Calculations on the Si-Cl pair (Si on Mo's site and Cl on Mo's site) in Mo (space group Im-3m) (108-site supercell, 3.01 Å apart, on lattice sites 3.15 Å apart, sharing 4 host neighbours) with r2SCAN yield a shortest Cl-Mo distance of 2.54 Å and a displacement of Cl off the lattice site of 0.33 Å.